Computed values

## NbRu<sub>3</sub>(1 0 0) (I4/mmm, tetragonal), d<sub>slab</sub> = 3.8 Å
DFT-HSE06 results
density of states within about 0.2 eV of the Fermi level: 1.081 states/eV per atom